Calculated properties

Compound, Symmetry, Case, Method, Result
K3Co2F7, C2, -, r2SCAN+U and HSE06, maximum longitudinal piezoelectric stress coefficient 0.03 C/m²; max. longitudinal piezo coefficient d 0.3 pC/N; maximum piezoelectric strain constant in shear 0.7 pC/N; magnitude of the piezoelectric charge constant under hydrostatic pressure 0.1 pC/N; largest longitudinal open-circuit electric field per unit uniaxial stress 5.2 mV m/N; max. thickness-mode k² 0.0 %
γ-Li₂BeSiO₄, -, at 600 K, r²SCAN, lattice thermal conductivity (κl) along [100] 6.2 W/m·K; lattice thermal conductivity along [010] 6.7 W/m·K; κL along c 8.6 W/m·K